crystal, space group, case, method, result
Co2Mg3Mn, "P4/mmm, no. 123", lattice parameters set to MnCo2Tl3 values, HSE06, density of states N(E) averaged over approximately EF ± 0.2 eV 0.402 states/eV per atom; degree of spin polarisation around EF -19.91 %; GH 21.09 GPa; Hill-averaged Young's modulus 45.20 GPa; C11 56.41 GPa; C12 21.36 GPa
HgS, "P42/mnm, no. 136", -, PBEsol, relative energy vs. the P3m1 polymorph 27.28 meV atom⁻¹
LaYO3, Imma, -, HSE06, maximum first-shell La–neighbour separation r_max 2.460 angstrom
CrN5Zr4, "R-3m, no. 166", uniaxially strained by +3.6% along [0001], LDA, density of states N(E) averaged over approximately EF ± 0.2 eV 0.315 states/eV per atom; degree of spin polarisation around EF -12.24 %; highest spin moment of any atom 1.959 μ_B